First-principles data

RPBE on rescaled rev-vdW-DF2 geometries run on outward diffusion of O at the N-terminated ε-TaN(10-11) surface, 1.2 O atoms/nm², from its most stable site up to 2.15 Å deep to that on the surface (remark: not checked against measurements; metastable, as a structure with a displaced host atom lies lower) finished: energy barrier for the entire pathway, neglecting zero-point vibrational energy = 0.02 eV
HSE06-D3(BJ)//r2SCAN+rVV10 run on GaF3(01-12) with one added GaF3 unit, ligand transfer F* + Si(CH3)4 → CH3* + SiF(CH3)3, which hands CH3 to the added Ga atom (originally bonded to 6 F), 2.01 nm² cell (remark: r2SCAN+rVV10 missed its lab check on barriers; a higher saddle may lie on the way; a surface atom is also pulled from its site; the barrier may be largely the molecule's release from another site; the product has a lower form; the saddle covers only part of the step; the saddle may be that of another motion) finished: overall activation energy with desorption included, taken as the largest climb from any state to a later one = 1.28 eV
ωB97M-V//r2SCAN+rVV10 run on LiF(100) facet, ligand transfer F* + SiI(CH3)3 → I* + SiF(CH3)3, which hands I to a top Li atom (originally bonded to 5 F), 1.18 nm² cell (remark: r2SCAN+rVV10 missed its lab check on barriers; the product has a lower form) finished: overall activation energy with desorption included, taken as the largest climb from any state to a later one = 1.51 eV
BEEF-vdW on rescaled rev-vdW-DF2 geometries run on H diffusion toward the bulk at the Mo(111) surface, 1.9 H atoms/nm², from its most stable site up to 2.15 Å deep to that 2.15 to 4.3 Å deep (remark: the same calculation in rev-vdW-DF2 missed its lab check) finished: energy barrier for the entire pathway, neglecting zero-point vibrational energy = 0.21 eV
r2SCAN+rVV10 on rescaled rev-vdW-DF2 geometries run on inward migration of N at the NiAl(100) surface with Al termination, 1.5 N atoms/nm², from its most stable site on the surface to that up to 2.15 Å deep (remark: not checked against measurements) finished: energy barrier for the entire pathway, neglecting zero-point vibrational energy = 2.63 eV
HSE06-D3(BJ)//r2SCAN+rVV10 with a ωB97M-V cluster correction run on α-cristobalite SiO2(101) with 4.9 single silanols per nm², etch step (*O)3SiF + HCl(g) + H2O(g) → (*O)2SiClF + *OH + H2O(g) (HCl breaking the Si-O back bond, with H2O as the proton's relay), 1.63 nm² cell (remark: r2SCAN+rVV10 missed its lab check on barriers; a better way to the gas may need less; a higher saddle may lie on the way; a proton is already shared or passed in the adsorbed state) finished: effective barrier (largest energy rise from an earlier to a later state along the pathway, including desorption) = 2.12 eV
rev-vdW-DF2//r2SCAN+rVV10 run on α-AlF3(01-12), 5c site, ligand transfer F* + SiBr4 → Br* + SiFBr3, which hands Br to a top Al atom (originally bonded to 5 F), 1.92 nm² cell (remark: r2SCAN+rVV10 missed its lab check on barriers; a more strongly bound state lies off this path; the ligand ends on another atom) finished: overall activation energy with desorption included, taken as the largest climb from any state to a later one = 0.39 eV
r2SCAN+rVV10 on rescaled rev-vdW-DF2 geometries run on S penetration into CoAl(110) (Al/Co termination), 1.5 S atoms/nm², from its most stable site on the surface to that 2.15 to 4.3 Å deep (remark: not checked against measurements; the slab may have a lower magnetic state; the saddle leads to a state with a displaced host atom) finished: energy barrier for the entire pathway, neglecting zero-point vibrational energy = 8.75 eV
HSE06-D3(BJ)//r2SCAN+rVV10 run on Si(100)-(2×1) with each dimer carrying NH2 on one atom and H on the other, NH2 always on the same side of the row, reaction N-H* + HfCl4 → N-HfCl3* + HCl (first ligand exchange), 1.18 nm² cell (remark: r2SCAN+rVV10 missed its lab check on barriers; a higher saddle may lie on the way; the path ends above the lowest product, and the step's own rise may be far lower) finished: overall reaction barrier, maximum energy rise from any state to a subsequent state, including product desorption = 2.27 eV
rev-vdW-DF2//r2SCAN+rVV10 run on α-PdCl2(110), ligand transfer Cl* + Hacac → acac* + HCl, which hands acac to a top Pd atom (originally bonded to 4 Cl), 1.55 nm² cell (remark: r2SCAN+rVV10 missed its lab check on barriers; a lower path may exist; the product has a lower form; the saddle may be that of another motion) finished: overall activation energy with desorption included, taken as the largest climb from any state to a later one = 2.44 eV
BEEF-vdW on rescaled rev-vdW-DF2 geometries run on Cl penetration into CoSi(100) (Co/Si termination), 1.3 Cl atoms/nm², from its most stable site on the surface to that 2.15 to 4.3 Å deep (remark: not checked against measurements; a lower route may have been missed; the saddle leads to a state with a displaced host atom) finished: energy barrier for the entire pathway, neglecting zero-point vibrational energy = 9.91 eV
RPBE//r2SCAN+rVV10 run on fluorinated wurtzite ZnO(10-10), with 11.9 F per nm², ligand transfer F* + AlCl(CH3)2 → CH3* + AlFCl(CH3), which hands CH3 to a top Zn atom (originally bonded to 4 F and 1 O), 1.34 nm² cell (remark: r2SCAN+rVV10 missed its lab check on barriers; a higher saddle may lie on the way; a lower path may exist; a more strongly bound state lies off this path; the surface is metastable, as it has a lower form) finished: overall activation energy with desorption included, taken as the largest climb from any state to a later one = 0.93 eV